Simulation summary

[r2SCAN] Zn2SnGeN4 (No. 31): calculated minimum vertical gap between the valence and conduction bands = 1.03 eV, bandgap calculated with spin–orbit coupling (SOC) = 1.03 eV